Calculated properties

DFT-r2SCAN predicts that VCr₃O₈ (Immm) has a calculated bandgap of 0.0 eV.

DFT-r2SCAN predicts that Ir₂CsGeSi (I4mm) has a calculated bandgap of 0.0 eV.

r2SCAN+U gives W₂CuGdO₈ (P2/c) a calculated bandgap of 1.2 eV.

DFT-HSE06 predicts that Cu₂CaSrO₄ (P4/mmm) has a calculated bandgap of 2.3 eV.